Relaxed structures from a DFT study of these cases:
- W on Ga's site with added H near the interface of amorphous Al2O3 on β-Ga2O3(-201)
- W on Ga's site near the interface of amorphous Al2O3 on β-Ga2O3(-201)

They can include metastable forms and reference structures, such as a clean host or a free molecule. Learned potentials proposed many of the starting structures, and made any amorphous part.

A periodic cell (Al48Ga59HO162W, charge +1, net moment 3 μB), relaxed in r2SCAN:
271
Lattice="10.5862 0 0 0.3246 10.5813 0 0 0 25.3893" pbc="T T T"
Al 0.462 9.944 0.013
Ga 5.973 8.682 0.114
Ga 3.68 6.666 0.195
Ga 9.88 2.267 0.324
Ga 7.836 0.144 0.403
Ga 1.68 4.257 0.405
O 3.37 4.865 0.815
O 5.447 6.945 0.787
O 0.982 2.695 1.076
O 0.388 5.526 1.067
O 7.589 9.095 1.058
O 4.767 9.948 1.103
O 9.597 0.478 1.173
O 3.88 1.916 1.22
O 6.205 4.014 1.151
O 8.381 6.141 1.158
O 6.655 1.419 1.272
O 2.61 7.693 1.271
O 10.486 8.499 1.306
O 1.855 10.437 1.302
O 8.816 3.391 1.399
Ga 6.457 5.886 2.013
Ga 4.335 3.767 2.052
Ga 3.216 9.269 2.14
Ga 2.076 1.613 2.189
Ga 1.039 7.188 2.226
Ga 8.691 8.024 2.171
Ga 5.088 0.778 2.373
Ga 7.286 2.891 2.458
Ga 9.384 4.947 2.463
Ga 10.841 10.115 2.614
O 4.943 5.299 3.127
O 2.773 3.204 3.176
O 9.895 6.715 3.25
O 7.124 7.366 3.161
O 3.33 0.395 3.268
O 5.505 2.512 3.308
O 7.663 4.636 3.346
O 2.078 6.044 3.416
O 4.293 8.195 3.412
O 1.493 8.841 3.396
O 0.646 1.073 3.484
O 9.257 9.445 3.452
O 8.329 1.761 3.595
O 10.515 3.925 3.563
O 6.408 10.304 3.596
Ga 3.792 6.5 3.948
Ga 1.65 4.373 4.038
Ga 5.992 8.54 4.012
Ga 7.798 0.098 4.148
Ga 10.017 2.256 4.147
Ga 3.064 0.516 5.064
Ga 5.393 2.765 5.106
Ga 9.748 6.891 5.113
Ga 7.564 4.781 5.191
Ga 1.373 8.956 5.234
O 7.075 3.086 5.732
O 9.254 5.224 5.723
O 0.834 7.297 5.736
O 3.066 9.439 5.731
O 4.751 1.106 5.859
O 4.285 3.942 5.904
O 1.425 4.571 5.906
O 6.43 5.982 5.941
O 3.68 6.646 5.856
O 5.885 8.733 5.906
O 7.671 0.241 5.996
O 1.97 1.659 5.951
O 9.841 2.386 5.992
O 8.61 8.056 5.952
O 10.779 10.154 5.981
H 4.396 1.464 6.764
Ga 4.107 8.347 6.914
Ga 0.451 1.102 7.02
Ga 8.112 2.021 6.992
W 2.64 3.306 7.01
Ga 10.235 4.165 6.993
Ga 4.89 5.438 6.966
Ga 1.879 6.291 6.962
Ga 7.085 7.47 6.975
Ga 9.254 9.56 7
Ga 6.35 10.382 7.027
O 2.536 7.813 7.948
O 9.31 0.753 8.01
O 6.58 1.406 7.99
O 0.818 2.869 8.005
O 8.701 3.567 8.008
O 3.143 5.129 7.989
O 0.356 5.654 8.019
O 5.307 7.133 7.98
O 7.505 9.19 8.03
O 4.752 9.857 7.962
O 3.899 1.999 8.088
O 1.562 0.058 8.231
O 5.893 4.297 8.218
O 8.102 6.407 8.225
O 10.285 8.505 8.23
Ga 3.265 0.407 8.819
Ga 5.49 2.612 8.838
Ga 7.57 4.759 8.826
Ga 9.788 6.837 8.823
Ga 1.384 8.961 8.797
Ga 9.19 0.913 9.874
Ga 0.777 3.043 9.878
Ga 2.988 5.169 9.874
Ga 5.175 7.265 9.854
Ga 7.363 9.355 9.905
O 2.527 3.439 10.311
O 0.307 1.349 10.41
O 4.684 5.592 10.433
O 6.869 7.674 10.434
O 9.055 9.806 10.428
O 3.128 0.641 10.64
O 8.023 2.121 10.619
O 10.211 4.248 10.63
O 4.003 8.462 10.602
O 1.259 9.094 10.648
O 6.183 10.58 10.602
O 5.294 2.768 10.665
O 7.468 4.893 10.686
O 1.824 6.349 10.658
O 9.668 6.993 10.677
Ga 1.348 0.281 11.647
Ga 6.483 1.529 11.672
Ga 3.53 2.418 11.663
Ga 8.664 3.659 11.669
Ga 5.701 4.54 11.724
Ga 0.257 5.773 11.7
Ga 7.892 6.63 11.733
Ga 2.459 7.88 11.67
Ga 10.091 8.736 11.688
Ga 4.647 9.989 11.654
O 1.98 1.828 12.619
O 4.116 3.967 12.646
O 10.71 10.287 12.645
O 4.732 1.173 12.717
O 6.926 3.294 12.739
O 6.325 6.068 12.719
O 8.529 8.176 12.674
O 2.882 9.616 12.673
O 7.527 0.44 12.832
O 9.715 2.577 12.824
O 1.311 4.672 12.828
O 9.119 5.413 12.778
O 0.691 7.534 12.79
O 5.693 8.907 12.829
O 3.469 6.848 12.937
Ga 9.22 0.902 13.363
Ga 0.817 3.009 13.4
Ga 7.371 9.351 13.433
Ga 2.965 5.159 13.463
Ga 5.16 7.275 13.479
Al 2.793 9.735 14.448
Al 4.668 1.21 14.528
Al 6.886 3.381 14.544
Al 9.136 5.496 14.607
Al 0.564 7.643 14.611
O 4.455 10.149 14.937
O 6.298 1.758 14.994
O 1.297 0.258 15.138
O 8.545 3.872 15.071
O 0.191 5.97 15.108
O 9.083 0.986 15.191
O 0.738 2.927 15.222
O 5.662 4.533 15.204
O 2.168 8.237 15.162
O 3.523 2.313 15.349
O 2.88 5.053 15.265
O 8.008 6.681 15.312
O 5.328 7.376 15.318
O 7.263 9.494 15.263
O 9.984 8.758 15.397
Al 6.43 6.073 15.925
Al 1.854 1.723 16.013
Al 7.303 0.679 16.122
Al 4.062 3.898 16.099
Al 9.637 2.736 16.218
Al 5.559 9.056 16.173
Al 10.496 10.357 16.179
Al 1.355 5.155 16.447
Al 8.457 8.297 16.431
Al 2.342 8.311 16.973
O 5.641 0.136 17.059
O 0.108 1.381 17.122
O 7.968 2.261 17.063
O 10.47 4.179 17.183
O 8.721 10.204 17.238
O 1.499 6.783 17.339
O 6.745 8.08 17.338
O 3.949 9.054 17.26
O 2.643 4.168 17.426
O 6.929 5.244 17.391
O 1.039 9.463 17.448
O 2.606 1.042 17.546
O 5.09 3.512 17.66
O 9.306 7.189 17.699
Al 4.092 0.147 17.918
Al 6.97 3.402 18.093
Al 1.078 0.432 18.285
Al 8.208 5.938 18.362
Al 3.807 4.112 18.72
Al 0.321 7.416 18.684
Al 7.787 0.535 18.82
Al 10.211 4.099 18.916
O 8.458 4.249 18.988
Al 6.622 8.266 19.112
O 6.619 1.909 19.166
O 10.699 5.742 19.549
O 2.1 7.903 19.614
O 4.364 0.44 19.667
O 4.172 5.559 19.656
O 7.476 6.8 19.718
O 4.919 8.335 19.713
O 7.537 9.629 19.707
O 9.138 0.683 19.891
O 0.46 2.865 19.851
O 10.296 8.58 19.917
O 1.163 0.167 19.953
O 3.486 2.935 19.998
Al 3.603 7.171 20.109
Al 5.209 2.06 20.274
Al 1.936 3.062 20.809
Al 1.227 9.099 20.841
Al 4.406 9.707 20.792
Al 10.526 1.27 20.894
Al 9.053 9.598 20.858
O 5.815 3.717 20.962
Al 5.03 5.297 21.33
Al 0.327 5.818 21.295
Al 7.985 6.49 21.388
O 1.664 4.654 21.658
O 9.243 5.237 21.835
O 4.081 6.856 21.799
O 2.907 9.42 21.764
O 1.569 1.818 21.945
O 8.641 8.028 21.917
O 10.596 10.235 21.921
O 5.395 1.473 21.975
O 0.904 7.32 21.995
O 6.406 6.237 22.074
O 5.531 9.313 22.09
O 9.494 2.207 22.234
O 8.139 10.539 22.322
Al 6.154 0.065 22.74
Al 5.611 3.138 22.749
O 4.294 4.409 22.763
Al 5.48 7.635 22.819
Al 8.895 3.737 22.885
Al 9.259 0.643 23.201
Al 2.65 4.758 23.152
O 7.197 3.709 23.482
Al 3.099 9.403 23.548
Al 1.736 1.716 23.664
Al 0.972 7.367 23.726
Al 8.622 8.295 23.66
O 6.916 7.963 23.993
O 3.051 0.526 24.094
O 2.064 3.403 24.137
O 2.179 6.119 24.215
O 9.859 7.045 24.236
O 4.261 8.147 24.19
O 1.522 8.948 24.259
O 0.236 1.029 24.355
O 5.275 2.425 24.402
O 9.756 4.142 24.408
O 9.404 9.729 24.407
O 6.195 10.499 24.501
O 8.254 1.677 24.678
Al 4.485 0.982 25.117
Al 6.825 2.893 25.125
Al 9.573 5.661 25.286

A periodic cell (Al48Ga59HO162W, charge +2), relaxed in r2SCAN:
271
Lattice="10.5862 0 0 0.3246 10.5813 0 0 0 25.3893" pbc="T T T"
Al 0.467 9.944 0.01
Ga 5.984 8.677 0.114
Ga 3.689 6.666 0.187
Ga 9.894 2.275 0.317
Ga 7.851 0.141 0.402
Ga 1.685 4.269 0.373
O 3.373 4.866 0.823
O 5.451 6.944 0.803
O 0.994 2.712 1.087
O 6.221 4.014 1.145
O 0.39 5.527 1.079
O 7.594 9.098 1.069
O 4.777 9.93 1.105
O 9.611 0.483 1.184
O 3.895 1.905 1.2
O 8.385 6.143 1.167
O 6.671 1.412 1.279
O 2.618 7.682 1.28
O 10.487 8.499 1.314
O 1.861 10.431 1.305
O 8.841 3.388 1.42
Ga 4.364 3.756 2.016
Ga 6.466 5.887 2.018
Ga 2.096 1.597 2.149
Ga 3.23 9.259 2.129
Ga 1.037 7.19 2.218
Ga 8.695 8.027 2.176
Ga 5.107 0.763 2.351
Ga 7.304 2.885 2.449
Ga 9.392 4.95 2.462
Ga 10.85 10.117 2.619
O 4.95 5.281 3.148
O 3.336 0.385 3.242
O 2.818 3.166 3.174
O 7.131 7.364 3.175
O 5.516 2.512 3.284
O 9.9 6.711 3.265
O 7.673 4.635 3.351
O 2.081 6.044 3.424
O 4.293 8.196 3.43
O 1.488 8.833 3.404
O 0.678 1.072 3.516
O 9.266 9.446 3.464
O 8.336 1.765 3.613
O 10.522 3.929 3.586
O 6.41 10.305 3.603
Ga 1.674 4.35 3.934
Ga 3.8 6.498 3.944
Ga 5.996 8.542 4.01
Ga 7.801 0.097 4.147
Ga 10.024 2.253 4.151
Ga 3.008 0.523 5.014
Ga 5.379 2.791 5.064
Ga 9.756 6.875 5.124
Ga 7.572 4.785 5.19
Ga 1.357 8.935 5.236
O 7.051 3.1 5.734
O 9.277 5.197 5.736
O 0.857 7.255 5.742
O 3.04 9.458 5.735
O 4.723 1.114 5.785
O 1.565 4.448 5.869
O 6.44 5.99 5.947
O 3.667 6.643 5.867
O 5.877 8.74 5.912
O 7.659 0.245 6
O 1.978 1.659 6.023
O 9.831 2.398 6.004
O 4.292 3.915 5.992
O 8.617 8.044 5.962
O 10.764 10.137 5.989
H 4.369 1.466 6.639
Ga 4.11 8.379 6.907
Ga 0.409 1.074 7.048
Ga 8.069 2.011 6.985
W 2.625 3.308 6.967
Ga 10.178 4.125 7.038
Ga 4.916 5.467 6.993
Ga 1.923 6.317 6.99
Ga 7.094 7.471 6.992
Ga 9.245 9.546 7.018
Ga 6.344 10.378 7.016
O 6.485 1.436 7.947
O 4.718 9.942 7.924
O 9.267 0.747 8.017
O 0.853 2.822 7.993
O 8.681 3.533 8.04
O 3.184 5.083 7.982
O 0.384 5.616 7.976
O 5.312 7.169 7.987
O 2.561 7.814 7.97
O 7.495 9.194 8.035
O 3.741 2.167 8.138
O 1.547 0.041 8.235
O 5.908 4.313 8.23
O 8.13 6.384 8.217
O 10.305 8.474 8.219
Ga 3.23 0.44 8.827
Ga 5.461 2.649 8.848
Ga 9.814 6.809 8.827
Ga 1.387 8.948 8.821
Ga 7.576 4.759 8.858
Ga 9.178 0.918 9.892
Ga 0.77 3.051 9.89
Ga 2.98 5.175 9.889
Ga 5.169 7.276 9.871
Ga 7.361 9.355 9.922
O 2.508 3.456 10.326
O 0.304 1.351 10.393
O 4.681 5.595 10.424
O 6.873 7.666 10.424
O 9.061 9.8 10.416
O 5.852 0.005 10.595
O 3.125 0.663 10.636
O 8.004 2.13 10.611
O 10.192 4.263 10.605
O 1.81 6.367 10.634
O 3.994 8.48 10.593
O 5.273 2.771 10.663
O 7.459 4.898 10.701
O 9.671 6.992 10.671
O 1.255 9.102 10.659
Ga 1.336 0.291 11.659
Ga 6.472 1.535 11.68
Ga 3.52 2.428 11.68
Ga 8.654 3.665 11.68
Ga 5.692 4.551 11.741
Ga 0.249 5.782 11.706
Ga 7.886 6.635 11.745
Ga 2.452 7.89 11.679
Ga 10.086 8.74 11.695
Ga 4.643 9.999 11.66
O 1.967 1.837 12.616
O 4.106 3.979 12.645
O 10.699 10.296 12.64
O 4.725 1.178 12.716
O 6.914 3.296 12.74
O 6.315 6.08 12.719
O 8.524 8.183 12.667
O 2.879 9.628 12.671
O 7.526 0.439 12.82
O 9.716 2.576 12.807
O 1.309 4.675 12.813
O 9.116 5.415 12.775
O 0.689 7.538 12.79
O 5.694 8.908 12.817
O 3.467 6.851 12.925
Ga 9.212 0.909 13.371
Ga 0.809 3.018 13.408
Ga 7.367 9.355 13.44
Ga 2.955 5.169 13.471
Ga 5.152 7.285 13.489
Al 4.665 1.21 14.536
Al 2.79 9.74 14.453
Al 6.882 3.384 14.553
Al 9.133 5.5 14.612
Al 0.562 7.646 14.62
O 4.455 10.147 14.93
O 6.297 1.757 14.988
O 1.294 0.265 15.133
O 8.546 3.873 15.06
O 0.19 5.97 15.102
O 9.079 0.989 15.192
O 0.733 2.934 15.223
O 5.658 4.538 15.202
O 2.168 8.239 15.16
O 3.519 2.317 15.344
O 2.875 5.057 15.267
O 8.002 6.685 15.307
O 5.322 7.38 15.322
O 7.26 9.496 15.265
O 9.98 8.762 15.395
Al 6.427 6.077 15.929
Al 1.85 1.727 16.015
Al 7.296 0.685 16.129
Al 4.06 3.9 16.1
Al 9.632 2.74 16.222
Al 5.556 9.059 16.179
Al 10.491 10.36 16.182
Al 8.454 8.299 16.434
Al 1.352 5.156 16.452
Al 2.341 8.313 16.976
O 5.636 0.141 17.054
O 0.106 1.385 17.121
O 7.962 2.271 17.053
O 10.465 4.183 17.182
O 8.717 10.209 17.241
O 1.494 6.786 17.334
O 6.742 8.081 17.338
O 3.947 9.058 17.26
O 2.642 4.169 17.425
O 6.932 5.243 17.389
O 1.037 9.467 17.444
O 2.604 1.046 17.545
O 5.09 3.512 17.657
O 9.304 7.19 17.697
Al 4.089 0.151 17.92
Al 6.969 3.403 18.093
Al 1.077 0.434 18.283
Al 8.21 5.934 18.362
Al 3.809 4.112 18.718
Al 0.319 7.413 18.682
Al 7.786 0.527 18.829
Al 10.209 4.095 18.916
O 8.457 4.246 18.991
Al 6.622 8.26 19.114
O 6.621 1.904 19.162
O 10.697 5.739 19.546
O 2.101 7.9 19.61
O 4.365 0.437 19.669
O 4.175 5.557 19.655
O 7.479 6.796 19.718
O 4.921 8.33 19.717
O 7.536 9.623 19.714
O 0.459 2.859 19.847
O 9.137 0.676 19.898
O 10.298 8.575 19.918
O 1.163 0.163 19.951
O 3.491 2.932 19.995
Al 3.603 7.168 20.109
Al 5.211 2.056 20.27
Al 1.939 3.056 20.8
Al 1.231 9.095 20.836
Al 4.407 9.703 20.791
Al 10.53 1.265 20.891
Al 9.057 9.59 20.858
O 5.82 3.715 20.957
Al 5.035 5.295 21.324
Al 0.333 5.816 21.29
Al 7.99 6.484 21.386
O 1.668 4.649 21.651
O 9.252 5.234 21.839
O 4.081 6.85 21.802
O 2.907 9.413 21.762
O 1.573 1.812 21.937
O 8.646 8.022 21.917
O 10.602 10.23 21.925
O 5.405 1.471 21.973
O 0.912 7.313 21.996
O 6.411 6.234 22.074
O 5.525 9.31 22.098
O 9.502 2.204 22.239
O 8.146 10.526 22.332
Al 6.158 0.06 22.736
Al 5.622 3.139 22.737
O 4.304 4.408 22.762
Al 5.483 7.628 22.816
Al 8.908 3.737 22.883
Al 2.658 4.755 23.138
Al 9.268 0.639 23.197
O 7.209 3.71 23.476
Al 3.104 9.392 23.542
Al 1.743 1.709 23.651
Al 0.974 7.362 23.724
Al 8.624 8.299 23.656
O 6.92 7.959 23.997
O 3.055 0.517 24.088
O 2.075 3.395 24.128
O 2.17 6.099 24.225
O 9.861 7.048 24.242
O 4.261 8.13 24.196
O 1.529 8.939 24.267
O 0.246 1.029 24.361
O 5.285 2.429 24.395
O 9.764 4.138 24.42
O 9.409 9.731 24.417
O 6.202 10.498 24.501
O 8.264 1.682 24.687
Al 4.493 0.984 25.091
Al 6.837 2.894 25.107
Al 9.574 5.665 25.288

A periodic cell (Al48Ga59HO162W, net moment 2 μB), relaxed in r2SCAN:
271
Lattice="10.5862 0 0 0.3246 10.5813 0 0 0 25.3893" pbc="T T T"
Al 0.463 9.939 0.013
Ga 5.973 8.682 0.111
Ga 3.683 6.661 0.195
Ga 9.88 2.261 0.323
Ga 7.836 0.144 0.4
Ga 1.683 4.25 0.411
O 3.376 4.86 0.796
O 5.45 6.943 0.771
O 7.594 9.091 1.041
O 0.983 2.684 1.062
O 6.206 4.014 1.139
O 0.395 5.522 1.052
O 8.384 6.139 1.143
O 4.768 9.95 1.086
O 9.596 0.477 1.163
O 3.881 1.912 1.21
O 6.657 1.423 1.252
O 2.608 7.695 1.254
O 10.489 8.501 1.292
O 1.854 10.435 1.29
O 8.81 3.391 1.378
Ga 4.338 3.767 2.047
Ga 6.458 5.885 2.007
Ga 3.216 9.267 2.137
Ga 2.077 1.61 2.188
Ga 1.041 7.189 2.222
Ga 8.691 8.023 2.167
Ga 5.086 0.778 2.372
Ga 7.286 2.892 2.454
Ga 9.383 4.947 2.458
Ga 10.841 10.115 2.612
O 4.943 5.299 3.114
O 7.124 7.366 3.145
O 2.77 3.206 3.155
O 9.897 6.716 3.237
O 3.33 0.391 3.259
O 5.506 2.511 3.298
O 7.664 4.635 3.336
O 2.082 6.042 3.403
O 4.294 8.193 3.398
O 1.495 8.839 3.387
O 9.256 9.446 3.439
O 0.646 1.073 3.475
O 10.518 3.921 3.548
O 8.333 1.759 3.582
O 6.41 10.3 3.582
Ga 1.653 4.373 4.039
Ga 3.795 6.497 3.952
Ga 5.992 8.536 4.013
Ga 7.798 0.098 4.15
Ga 10.018 2.257 4.149
Ga 3.063 0.518 5.061
Ga 5.391 2.766 5.102
Ga 9.746 6.893 5.107
Ga 7.564 4.782 5.186
Ga 1.373 8.955 5.229
O 7.076 3.086 5.728
O 9.255 5.223 5.717
O 0.833 7.296 5.732
O 3.066 9.439 5.729
O 4.752 1.104 5.859
O 1.966 1.662 5.946
O 4.28 3.945 5.897
O 1.422 4.572 5.905
O 6.427 5.985 5.935
O 3.676 6.649 5.858
O 8.608 8.059 5.947
O 5.882 8.735 5.906
O 7.671 0.244 5.996
O 9.839 2.388 5.992
O 10.777 10.155 5.974
H 4.395 1.464 6.76
Ga 4.106 8.349 6.918
Ga 0.45 1.102 7.017
Ga 8.109 2.022 6.994
W 2.638 3.307 7.006
Ga 10.234 4.167 6.993
Ga 4.89 5.439 6.962
Ga 1.878 6.293 6.963
Ga 7.083 7.47 6.971
Ga 9.254 9.56 6.997
Ga 6.348 10.383 7.031
O 9.31 0.753 8.012
O 6.582 1.406 8
O 0.82 2.868 8.007
O 8.702 3.566 8.015
O 3.143 5.126 7.991
O 0.356 5.654 8.025
O 5.307 7.132 7.982
O 2.536 7.812 7.956
O 7.505 9.189 8.032
O 4.75 9.855 7.973
O 3.894 2.004 8.095
O 1.555 0.062 8.238
O 5.889 4.302 8.223
O 8.098 6.411 8.231
O 10.281 8.509 8.237
Ga 3.262 0.409 8.822
Ga 5.488 2.615 8.84
Ga 7.569 4.76 8.828
Ga 9.787 6.838 8.825
Ga 1.383 8.962 8.8
Ga 9.189 0.912 9.872
Ga 0.776 3.043 9.875
Ga 2.986 5.169 9.872
Ga 5.175 7.265 9.852
Ga 7.362 9.355 9.902
O 2.523 3.441 10.328
O 0.302 1.353 10.426
O 4.68 5.595 10.448
O 9.051 9.81 10.445
O 6.865 7.677 10.451
O 3.125 0.642 10.65
O 8.026 2.118 10.634
O 10.212 4.245 10.643
O 4.004 8.458 10.616
O 6.184 10.577 10.617
O 5.292 2.769 10.674
O 7.467 4.894 10.695
O 1.825 6.345 10.672
O 9.666 6.993 10.687
O 1.257 9.095 10.658
Ga 1.347 0.281 11.65
Ga 6.481 1.529 11.673
Ga 3.529 2.417 11.669
Ga 8.663 3.658 11.67
Ga 5.7 4.539 11.726
Ga 0.257 5.772 11.701
Ga 7.892 6.629 11.737
Ga 2.459 7.878 11.672
Ga 10.09 8.735 11.692
Ga 4.646 9.987 11.655
O 1.982 1.823 12.638
O 4.731 1.173 12.727
O 6.925 3.294 12.749
O 4.119 3.963 12.664
O 6.327 6.064 12.736
O 8.532 8.172 12.69
O 2.881 9.616 12.682
O 10.712 10.284 12.661
O 7.52 0.445 12.85
O 9.709 2.582 12.843
O 1.306 4.676 12.845
O 9.119 5.412 12.789
O 0.69 7.534 12.8
O 5.686 8.911 12.846
O 3.464 6.852 12.954
Ga 9.218 0.902 13.362
Ga 0.817 3.008 13.402
Ga 7.37 9.35 13.432
Ga 2.965 5.159 13.465
Ga 5.159 7.273 13.481
Al 4.667 1.211 14.53
Al 6.883 3.382 14.546
Al 2.791 9.735 14.451
Al 9.135 5.495 14.61
Al 0.563 7.642 14.612
O 6.294 1.761 15.009
O 4.45 10.153 14.951
O 8.539 3.874 15.087
O 0.188 5.971 15.12
O 1.295 0.254 15.15
O 9.082 0.988 15.197
O 0.737 2.927 15.229
O 5.66 4.531 15.214
O 2.165 8.237 15.169
O 2.878 5.054 15.272
O 8.008 6.679 15.323
O 5.327 7.375 15.326
O 7.262 9.493 15.268
O 3.522 2.312 15.358
O 9.985 8.757 15.403
Al 6.428 6.072 15.927
Al 1.854 1.723 16.016
Al 7.305 0.675 16.121
Al 4.06 3.899 16.101
Al 9.637 2.733 16.221
Al 5.56 9.055 16.174
Al 10.497 10.357 16.179
Al 1.354 5.154 16.447
Al 8.457 8.297 16.431
Al 2.341 8.309 16.975
O 5.644 0.131 17.067
O 0.107 1.379 17.128
O 7.971 2.253 17.078
O 10.469 4.178 17.187
O 8.723 10.2 17.238
O 1.501 6.781 17.344
O 6.746 8.08 17.341
O 3.947 9.052 17.265
O 2.641 4.166 17.431
O 6.924 5.244 17.398
O 2.604 1.04 17.55
O 1.037 9.459 17.454
O 5.089 3.51 17.665
O 9.307 7.189 17.702
Al 4.09 0.145 17.918
Al 6.969 3.402 18.097
Al 1.076 0.429 18.287
Al 8.206 5.94 18.363
Al 3.806 4.112 18.722
Al 0.322 7.419 18.683
Al 7.791 0.541 18.814
Al 10.211 4.102 18.919
O 8.458 4.252 18.991
Al 6.624 8.271 19.113
O 6.619 1.91 19.17
O 10.701 5.744 19.55
O 2.102 7.905 19.613
O 4.362 0.442 19.666
O 4.172 5.561 19.652
O 7.477 6.805 19.718
O 4.92 8.338 19.708
O 7.541 9.635 19.703
O 9.144 0.686 19.882
O 0.462 2.868 19.851
O 10.296 8.582 19.915
O 1.167 0.167 19.954
O 3.485 2.936 20
Al 3.605 7.174 20.106
Al 5.207 2.062 20.273
Al 1.935 3.065 20.812
Al 1.227 9.098 20.844
Al 4.407 9.709 20.79
Al 10.527 1.271 20.895
Al 9.053 9.604 20.857
O 5.814 3.72 20.957
Al 5.03 5.298 21.328
Al 0.327 5.821 21.296
Al 7.986 6.494 21.389
O 1.664 4.657 21.657
O 9.242 5.239 21.828
O 4.085 6.858 21.792
O 2.91 9.42 21.761
O 1.569 1.818 21.944
O 8.642 8.032 21.916
O 10.597 10.236 21.915
O 5.394 1.474 21.969
O 0.904 7.326 21.989
O 6.407 6.237 22.071
O 5.542 9.314 22.076
O 9.495 2.209 22.224
O 8.142 10.55 22.307
Al 6.158 0.067 22.733
Al 5.611 3.137 22.748
O 4.293 4.409 22.756
Al 5.482 7.64 22.817
Al 8.895 3.736 22.88
Al 9.258 0.646 23.202
Al 2.651 4.758 23.155
O 7.197 3.707 23.474
Al 3.1 9.406 23.548
Al 1.737 1.716 23.665
Al 0.975 7.368 23.723
Al 8.624 8.29 23.663
O 6.918 7.962 23.985
O 3.054 0.528 24.085
O 2.065 3.402 24.133
O 2.184 6.125 24.199
O 9.862 7.041 24.226
O 4.265 8.154 24.177
O 1.522 8.951 24.248
O 0.236 1.025 24.344
O 5.278 2.422 24.394
O 9.76 4.145 24.391
O 9.406 9.727 24.395
O 6.198 10.498 24.488
O 8.258 1.671 24.661
Al 4.49 0.977 25.116
Al 6.828 2.888 25.127
Al 9.577 5.656 25.28
